Simulation summary

Hf3ZrCN3 (Pm-3m) | r2SCAN, for the best-conducting or the mean polarisation | lowest plasmon excitation energy (polarization-averaged or polarized along the best-conducting direction): 2.83 eV
BaGaSn (P63/mmc), wavelength: 1064, thickness: 10 | PBEsol, for the best-conducting or the mean polarisation | lowest plasmon excitation energy (polarization-averaged or polarized along the best-conducting direction): 10.63 eV
KNaSn (P63/mmc) | r2SCAN+rVV10, for the best-conducting or the mean polarisation | lowest plasmon excitation energy (polarization-averaged or polarized along the best-conducting direction): 9.44 eV
inverse perovskite Sc3AlN, wavelength: 555, thickness: 200 | PBEsol, for the best-conducting or the mean polarisation | lowest plasmon excitation energy (polarization-averaged or polarized along the best-conducting direction): 0.65 eV | interband onset energy (interband ε₂ = 1, best-conducting or average polarisation): 0.84 eV